DFT-PBE run on indium gallium aluminum antimonide (InGa₂Al₂Sb₅) [No. 160], (11-20)-oriented surface, d_slab = 4.5 Å finished: ionization potential = 4.9 eV